C2As2F12N2Te4 (space group P21/c), at 2 GPa by HSE06+D3 => computed smallest valence-to-conduction band gap at the same k-point 2.122 eV
Sn3PtS7Te (space group R3m) by WC => computed smallest valence-to-conduction band gap at the same k-point 0.397 eV
PbMg2ZnTe4 (space group Pmm2), on the lattice of HgMg2ZnTe4 by HSE06 => computed smallest valence-to-conduction band gap at the same k-point 1.985 eV
Zn2HfSe4 (space group I-42m) by evGW0@PBEsol => computed smallest valence-to-conduction band gap at the same k-point 3.008 eV
CsH (space group Pm-3m), +1% biaxial strain in the (111) plane by r²SCAN => computed smallest valence-to-conduction band gap at the same k-point 3.122 eV; vs experimental value: CsH (Fm-3m): band gap = 4.4 eV (at zero pressure)
Ca3SnF2 (space group Cmcm), at 2 GPa by LDA => computed smallest valence-to-conduction band gap at the same k-point 1.016 eV
gamma-caesium lead iodide, +0.75% biaxial strain in the (001) plane by HSE06 => computed smallest valence-to-conduction band gap at the same k-point 3.301 eV
LiScZr2O6 (space group R3) by HSE06 => computed smallest valence-to-conduction band gap at the same k-point 6.140 eV